First-principles data

| Compound | System | Method | Remark | Fracture-surface segregation energy of an interstitial solute relative to bulk CoSi, solute on the CoSi side (negative if bound) [eV] |
|---|---|---|---|---|
| interstitial F at the coincidence interface of B20 CoSi(001) with TiN(001) | one solute atom per 0.77 nm², matched at 4:9 surface cells, rotated by 0°, TiN strained by -2.4% and -2.4% | r2SCAN meta-GGA | not checked against measurements; an idealized interface, with no sites tried inside the TiN; r2SCAN probably overstates its magnetism; may not be fully relaxed; the host has moments that may be an artifact; the interface was relaxed in a higher electronic state | -6.44 |